Computed values

| crystal | symmetry | case | theory | energy of the lowest unoccupied surface state below the CBM [eV] | average surface stress (f$_{xx}$ + f$_{yy}$)/2 (positive in tension) [N/m] |
|---|---|---|---|---|---|
| NZP-type BaTi$_{4}$(PO$_{4}$)$_{6}$(0001) surface | - | Ti-terminated, with 3 O beneath | DFT-r2SCAN | 1.81 | -1.3 |
| CaFeO$_{2}$Cl(10$\bar{1}$) surface | No. 12 | Cl-terminated, with FeO$_{2}$ beneath | r2SCAN+U | 0.12 | 1.5 |
| MgFeSi2O6 | C2/c | (001) surface, ending in O over O, O and Si | r2SCAN+U | 0.59 | 2.7 |
| Cu$_{3}$VSe$_{4}$(110) surface | No. 215 | terminated by half a plane of Cu$_{2}$Se$_{2}$, with CuVSe$_{2}$ beneath | DFT-r2SCAN | 0.13 | 0.1 |
| Ag2SiO3 | P212121 | (011) surface, ending in Ag over half a plane of Ag and O | DFT-r2SCAN | 0.31 | -0.1 |